Simulation summary

## (101)-oriented alpha-cristobalite SiO₂ with 4.9 Q3 Si-OH surface sites per nm², band of the Si-O stretch of OH bonded to Si (mixed with the motion of the slab's own bonds; bend of OH bonded to Si; the higher in wavenumber of 2 such; 6 modes per cell) at the reacting site after the step Hf-O-H* + HfCl4 → Hf-O-HfCl3* + HCl (earlier: HfCl4 binds at O-H and loses Cl as HCl, then H2O replaces the grafted group's Cl with OH, releasing HCl (three times)), cell covering 1.6 square nanometres
r²SCAN+rVV10 results
remark: not checked against measurements; the product may have lower forms
IR band intensity per simulation cell (electric field along the surface normal): 120 km/mol